Relaxed structures from a DFT study of F on O's site next to P on Si's site in HfSiO4 (I41/amd)

They can include metastable forms, forms that only their symmetry keeps from distorting, and reference structures, such as a clean host or a free molecule. Many lattices were held, and may come from another functional. Learned potentials proposed many of the starting structures, and made any amorphous part.

A supercell with the defect (1 F, 30 Hf, 119 O, 1 P and 29 Si atoms, charge -1, net moment 1 μB), relaxed in HSE06:
180
Lattice="9.8718 3.2906 8.9562 3.2906 -9.8718 -8.9562 -3.2906 9.8718 -8.9562" pbc="T T T"
O 0 0.436 -16.756
Si -0.003 1.647 -15.672
O 1.215 -1.644 -15.276
O 1.217 1.646 -14.596
Hf 3.297 1.634 -14.185
O 3.32 -0.431 -13.79
O -0.008 3.715 -13.108
Si 3.345 -1.65 -12.717
Hf 0.006 1.645 -12.691
O 2.082 -4.926 -12.273
O 2.084 1.653 -12.277
O 4.507 1.663 -12.268
O 4.558 -1.659 -11.635
O 2.121 -1.647 -11.63
Si 3.291 -4.921 -11.185
Si 3.291 1.653 -11.186
Hf 0.001 4.927 -11.21
O 0.025 0.428 -10.781
O 6.576 0.435 -10.755
O -0.003 2.851 -10.786
O 6.584 2.865 -10.776
O 3.282 -6.141 -10.109
O 3.285 -3.712 -10.101
O 3.299 0.438 -10.119
O 3.288 2.865 -10.097
Hf 3.289 -8.218 -9.7
Hf 3.308 -1.621 -9.709
Si 0.008 1.643 -9.699
Si 6.576 1.651 -9.689
Hf 3.287 4.944 -9.682
O 1.225 -1.65 -9.296
O 5.368 -1.648 -9.289
O -1.219 4.939 -9.297
O 1.193 4.919 -9.323
O 5.384 4.928 -9.305
O 5.357 -4.959 -8.595
O 1.217 1.66 -8.613
O 5.366 1.676 -8.606
O 7.795 1.651 -8.614
O -1.232 8.217 -8.646
Hf 3.264 -4.926 -8.202
Si 6.58 -1.648 -8.212
Hf 3.291 1.751 -8.176
Si 0.001 4.921 -8.222
Si 6.58 4.934 -8.205
O 3.283 6.163 -7.956
O 3.289 -7.011 -7.797
O 3.283 -2.841 -7.804
O 3.287 -0.394 -7.802
O 3.28 3.828 -7.753
O 6.577 -2.862 -7.13
O 6.582 -0.431 -7.134
O -0.035 3.708 -7.142
O 6.607 3.718 -7.13
O 0.039 6.136 -7.147
O 6.556 6.143 -7.12
Hf 0.026 8.229 -6.781
Hf 6.569 -4.942 -6.705
Si 3.283 -1.617 -6.736
Hf 0 1.647 -6.714
Hf 6.584 1.652 -6.712
Si 3.255 5.16 -6.628
O 2.058 8.298 -6.585
O 2.04 -4.949 -6.309
O 4.481 -4.938 -6.309
O 8.662 1.641 -6.301
O 2.073 1.668 -6.292
O 4.507 1.669 -6.298
O 4.412 8.079 -6.283
O 2.068 -1.642 -5.652
O 4.498 -1.639 -5.656
O 8.659 -1.645 -5.646
O 2.034 4.731 -5.589
O 4.528 4.847 -5.608
O 8.659 4.934 -5.633
P 3.124 7.347 -5.529
Si 3.26 -4.946 -5.237
Hf 6.577 -1.644 -5.241
Si 9.886 1.647 -5.232
Si 3.293 1.652 -5.22
Hf 0.019 4.922 -5.22
Hf 6.563 4.921 -5.211
O 0.039 7.012 -4.851
O 6.58 -6.15 -4.821
O 6.574 -3.722 -4.815
O -0.006 0.425 -4.811
O 6.581 0.43 -4.817
O -0.033 2.849 -4.808
O 6.607 2.847 -4.816
O 6.566 7 -4.789
O 3.276 -3.727 -4.167
O 3.288 0.418 -4.167
O 9.878 -3.712 -4.141
O 9.887 0.436 -4.147
O 3.316 2.819 -4.094
O 9.891 2.859 -4.147
O 3.666 6.943 -3.972
F 3.335 9.514 -4.021
Hf 3.274 -1.654 -3.768
Si 6.58 -4.938 -3.733
Hf 9.877 -1.637 -3.738
Si -0.01 1.638 -3.728
Si 6.595 1.64 -3.73
Hf 3.322 4.883 -3.675
Si 6.573 8.228 -3.728
O 5.353 -1.631 -3.352
O 7.793 -1.625 -3.356
O 1.193 -1.656 -3.341
O 5.395 4.852 -3.286
O 7.815 4.928 -3.305
O 1.226 4.956 -3.291
O 5.358 -4.945 -2.669
O 7.801 -4.944 -2.664
O 1.209 1.651 -2.654
O 7.815 1.652 -2.657
O 7.804 8.218 -2.665
O 5.382 1.643 -2.649
O 5.408 8.302 -2.599
Si 6.575 -1.633 -2.283
Hf 9.864 -4.922 -2.228
Hf 3.295 1.629 -2.246
Hf 9.901 1.648 -2.248
Si 6.608 4.921 -2.221
Hf 3.336 8.201 -2.245
O 3.239 -2.869 -1.88
O 3.226 -0.436 -1.879
O 9.857 -2.846 -1.828
O 9.873 -0.425 -1.831
O 3.293 3.707 -1.798
O 3.28 6.137 -1.768
O 6.584 -2.855 -1.233
O 6.585 -0.412 -1.209
O 6.581 6.148 -1.155
O 6.611 3.719 -1.127
O 6.591 10.317 -1.149
Si 3.237 -1.654 -0.809
Si 9.863 -1.635 -0.741
Hf 6.598 1.65 -0.743
Si 3.282 4.918 -0.712
Hf 6.591 8.234 -0.746
O 11.09 -4.92 -0.327
O 4.508 1.631 -0.341
O 2.078 1.651 -0.341
O 8.675 1.657 -0.348
O 4.51 8.216 -0.327
O 4.48 -1.638 0.199
O 8.649 -1.621 0.339
O 11.071 -1.649 0.338
O 8.662 4.924 0.335
O 4.503 4.917 0.359
Hf 6.542 -1.616 0.664
Si 3.292 1.648 0.737
Si 9.879 1.641 0.743
Hf 6.583 4.93 0.76
Hf 6.578 11.52 0.75
O 6.632 0.457 1.116
O 6.574 2.861 1.186
O 6.588 7.009 1.16
O 6.582 9.439 1.155
O 3.274 0.434 1.81
O 9.851 0.427 1.826
O 3.302 2.855 1.828
O 9.875 2.855 1.825
Si 6.586 1.623 2.246
Si 6.587 8.226 2.236
Hf 9.786 -1.662 2.26
O 5.363 4.947 2.663
O 7.791 4.934 2.652
O 5.373 1.614 3.33
O 7.79 1.636 3.339
O 7.796 8.233 3.32
Hf 9.861 1.638 3.728
Si 6.581 4.945 3.736
O 9.842 -0.442 4.134
O 6.584 3.733 4.817
Hf 6.579 1.678 5.252
O 8.648 1.653 5.647
O 8.652 4.932 6.314
Si 9.868 1.65 6.718
O 9.873 2.868 7.793
